Computed values

DFT-r2SCAN predicts that magnesium dinitrate (Mg(NO3)2) (Pa-3, #205) has a mass-specific isochoric heat capacity at 298 K of 0.914 J g⁻¹ K⁻¹. r²SCAN + SOC gives electrons in TeSe2 (P-3m1) (remark: The undoped crystal's own electrons and holes change the coefficient by 10 μV/K or more up to 10¹⁸ per cm³ at 300 K, up to 10¹⁹ at 600 K and up to 10²⁰ at 900 K, and the second set's often at heavier doping and lower temperature too. Those values, of which some even have their sign reversed, hang on the gap, and on giving electrons and holes the same relaxation time. r2SCAN usually makes a gap too narrow. HSE06 gives these bands a gap of 0.15 eV) a peak relaxation-time-normalized power factor at 300 K of 6.0 ×10¹⁰ W/(m K² s), a peak relaxation-time-normalized power factor at 600 K of 19 ×10¹⁰ W/(m K² s) and a peak relaxation-time-normalized power factor at 900 K of 35 ×10¹⁰ W/(m K² s).